{"compound": "hydroxylated monoclinic HfO2(-111) with terminal and bridging OH densities of 2.3 and 2.3 nm⁻² respectively", "system": "band of the Hf-O stretch of OH bonded to two Hf (mixed with the antisymmetric W-F stretch of F bonded to Hf and W; antisymmetric Hf-O stretch of O bonded to three Hf and W; the lower in wavenumber of 2 such; one mode per cell) at the reacting site after the step O-H* + WF6 → O-WF5* + HF, simulation cell of 1.3 nm²", "method": "rev-vdW-DF2", "remark": "other bonds also changed, which the equation doesn't show; the product may have lower forms", "d_avg of the bonds involved in the stretching mode [angstrom]": 2.152}
{"compound": "water attack on cluster-modeled GeO (Ge(OH)-OGeOH) with Ge-O bond rupture in aqueous solution", "system": "+3 explicit H2O, pure H2O, associative", "method": "PBE0-D3(BJ)/SMD//B3LYP-D4", "remark": "this method missed its lab check; no saddle was found, so a constrained structure stands in for it", "activation free energy from the separated reactants to the first transition state (Ge–O bond formation) at 25 °C [kJ mol⁻¹]": 19.6}
{"compound": "polar orthorhombic (Pca21) HfO2 with Ba on 3.12% of the cation sites and Mo on 3.12% of the cation sites", "system": "stress-free, one quasi-random Hf30BaMoO64 cell, uniform polarization reversal through the tetragonal structure", "method": "r²SCAN+rVV10", "remark": "this method missed its lab check; real films switch at far lower fields", "intrinsic coercive field for forward switching, from the steepest slope of the energy path [MV/cm]": 12.7, "Ec (intrinsic, max. path slope, backward) [MV/cm]": 12.8}
{"compound": "SiO2-covered Si(001)", "system": "O atom (bonded to 2 Si at 1.61 to 1.66 Å with an angle of 135°; 3.6 Å from the defect's centre; 0.5 Å into the Si from the interface) at a Si dangling bond (backed by three Si, a model of the Pb1 centre) with Sb in place of the Si (charge 0; 0.3 Å into the Si from the interface) in a stack", "method": "hybrid DFT (HSE06)", "remark": "one small model of the interface", "IAO atomic charge of oxygen in the electronic ground state [e]": -0.90}
{"compound": "the aqueous cleavage of the Si-O bond of Si(OH)3-OSn(OH)3 (a cluster model of a silicate of Sn) by H3PO4", "system": "3 further explicit waters, etchant at 1 mol/L, an alternative to the lowest path found, associative path", "method": "LC-ωPBE-D3(BJ)/SMD//B3LYP-D4", "remark": "this method missed its lab check; the metal has fewer neighbors than in many solids, so may react far more easily than its film; the metal may hold too few waters; forms with a further bridge, which can be much lower, were left out", "activation free energy at 25 °C (largest rise from the reactants or any earlier minimum) [kJ mol⁻¹]": 59.3}
{"compound": "4H-SiC", "space_group": "P63mc", "system": "Cl on C's site next to Ti on Si's site, 4H polytype, charge +1, spin 1, on the quasi-cubic site of C and the quasi-cubic site of Si, about Cs symmetry, nucleus: Si with 4 C at 1.89 to 1.90 Å and 1 Si at 2.62 Å, 5.75 Å from the atom with the most spin, mean of 2 alike", "method": "r²SCAN on HSE06 geometries", "remark": "the ground state is unsure; the isotropic part lacks core polarization", "isotropic hyperfine interaction with the ²⁹Si nucleus [MHz]": -7.04, "²⁹Si dipolar hyperfine coupling T (A∥ = a_iso + 2T) [MHz]": -0.83}
{"compound": "pristine wurtzite ZnO(10-10)", "system": "surface Zn atom (bonded to 3 O, and to F of the adsorbate; 0.2 Å above the adsorbate-free surface's top heavy atom; one of 2 alike) beside reacted ClF3 (split into ClF2 (on O and Zn) and F (on Zn)), adsorption density 0.75 nm⁻²", "method": "r²SCAN ΔSCF on r²SCAN+rVV10 geometries", "remark": "its lab check passed, but had no case like this; its calibration, in a metal, may not carry over; other products may be lower", "Zn 2p3/2 core-level binding energy (CLBE, from the surface's pre-adsorption vacuum level, aligned to one measured peak) [eV]": 1026.94}
{"compound": "elemental tantalum", "space_group": "P4_2/mnm", "system": "H bound to a monovacancy, lowest in energy of the symmetry-distinct Ta sites, H–Ta coordination number 4", "method": "DFT (r2SCAN)", "q_Bader(H) [e]": -0.60, "H Bader volume [Å^3]": 6.0}
{"compound": "single Co adatom on Al(111) with Ta in a quarter of its top layer", "method": "r²SCAN+rVV10", "remark": "functionals disagree on its spin; the added element's arrangement is assumed", "d_min(adatom–Al) at the saddle point of the lowest-energy hopping path [angstrom]": 2.33, "vertical distance above the clean surface's outermost atom at the saddle of the minimum-barrier hop [angstrom]": 1.58, "absolute value of the Hirshfeld-projected spin moment on the adatom, easiest-hop TS [μ_B]": 1.95}
{"compound": "the gas-phase dissociative electron attachment e⁻ + HfCl3(NCO) → HfCl2(NCO)⁻ + Cl", "method": "CCSD(T)//ωB97X-D3(BJ)", "remark": "not checked against measurements", "thermochemical threshold Eth(0 K) [eV]": 3.75}
{"compound": "Ir(MeCp)(cod) adsorbed on Ir(211) precovered with 1.1 (MeCp) per nm²", "system": "1.82 nm² cell, cod: 1,5-cyclooctadiene", "method": "optB88-vdW//rev-vdW-DF2", "remark": "the same calculation in rev-vdW-DF2 missed its lab check on clean surfaces; an adsorbate's ring lies on the surface, and has nearly left its metal", "binding energy to the surface (negative if bound) [eV]": -3.70}
{"compound": "ALD surface step BH3* + Br* → BH2* + HBr* on Mo(321) with 6.3 nm⁻² of preadsorbed Br", "system": "A = 1.11 nm²", "method": "RPBE//rev-vdW-DF2", "remark": "not checked against measurements", "reaction energy with each species adsorbed separately [eV]": 0.96}
{"compound": "periclase (magnesium monoxide)", "system": "complex of a Ti-on-Mg substitution and an O vacancy, charge +1, spin 1/2, about C2v symmetry, nucleus: O with 1 Ti at 2.10 Å and 5 Mg at 2.11 to 2.13 Å, 2.1 Å from the atom with the most spin, mean of 2 alike", "method": "hybrid DFT (HSE06)", "smallest-magnitude principal value of the ¹⁷O hyperfine tensor [MHz]": 3.52, "¹⁷O principal hyperfine coupling constant (middle by magnitude) [MHz]": 3.87, "largest-magnitude principal value of the ¹⁷O hyperfine tensor [MHz]": -12.5, "core spin-polarisation contribution to A_iso(¹⁷O) [MHz]": 3.05}
{"compound": "germanium dangling bond with two Ge neighbors and one O neighbor, near the interface between Ge(001) and SiO2", "system": "0.6 Å into the Ge from interface 1, total charge 0, reaction: Ge• + NH3 → Ge-NH2 + H", "method": "HISS + transition-state theory with a kT/h prefactor", "remark": "one path at one site in one model; the bonds that change differ from those named; the released atom ends up bonded, not free; not checked against measurements", "log10 of the ZPE-corrected reverse rate constant in s⁻¹ at 125 °C": 9.3, "log10 of the ZPE-corrected reverse rate constant in s⁻¹ at 400 °C": 11.0}
{"compound": "rutile tin(IV) oxide", "space_group": "P4_2/mnm", "system": "diffusion of interstitial Ru, path: the lowest for long-range travel, charge +2", "method": "DFT-PBEsol", "remark": "a change of spin could lower the barrier; a rival form or path lies close; the supercell may bias an open shell's anisotropy; not checked against measurements", "biaxial strain sensitivity of the activation energy for migration, (001) plane, tension positive [meV/%]": 157, "strain derivative of the migration barrier for uniaxial stress along [100] (tensile strain positive) [meV/%]": 30}
{"compound": "second saddle point on the aqueous OH⁻ cleavage path of the Ge-Ge bond of Ge(GeH3)(OH)2-GeH3 (cluster model of germanium)", "system": "no further explicit waters, etchant at 1 mol/L, associative path; at this point: Ge-Ge breaks", "method": "B3LYP-D4/C-PCM", "distance between the central Ge and the leaving Ge [angstrom]": 3.200, "imag. freq. (abs. value) [cm-1]": 67}